Calculated properties

When Ta3NbTi2C6 (tantalum niobium titanium carbide) in Pm, no. 6 (+2.25% biaxial strain in the (001) plane) is calculated with GGA-PBE, the longest distance from Nb to its first shell of neighbours is 2.299 Å and the strain normal to the (001) plane is -1.362 %.